Calculated properties

We ran r²SCAN on Ba2Sr(BO3)2 (R-3m) and found that its mean electron effective mass is 0.58 m_e. When CsFeH₃CP₂O₁₀ (P2₁/c, monoclinic) is calculated with r2SCAN+U+rVV10, the electron density of states mass is 32 m_e, the effective density of conduction states at 300 K is 4.6e+21 per cm³, the distance to the next conduction band of its spin is 0.00 eV, the hole mass is 6.1 m_e, the hole density of states mass is 11 m_e and the effective density of valence states at 300 K is 8.9e+20 per cm³.